{"compound": "wurtzite GaN", "space_group": "P6_3mc", "system": "Mo at an interstitial site", "method": "DD-RSH-CAM", "remark": "a lower state may be missing; this method missed its lab check on levels", "emission FWHM at 300 K for hole capture in charge state +2 [eV]": 0.56}
{"compound": "sapphire (Al2O3)", "system": "Bi-on-Al substitution", "method": "DD-RSH-CAM", "remark": "a charge may not be stable", "PL band width W(300 K) for electron capture by the +1 state [eV]": 0.85}